DFT results

r²SCAN run on orthorhombic Ni₂CoB (Cmcm, orthorhombic) finished: elastic stiffness constant C44 = 91.8 GPa, elastic stiffness constant C55 = 155 GPa, elastic stiffness constant C66 = 128 GPa
r²SCAN run on trigonal CoBaO₂ (P3₁21, trigonal) finished: ⟨μ_spin(Co)⟩ including induced moments = 2.81 μ_B